Ta2WMo8 (C2/m), (001) slab, d_slab = 20.5 Å
functional: r2SCAN+SOC
DOS within ~0.2 eV of EF: 0.631 states/eV per atom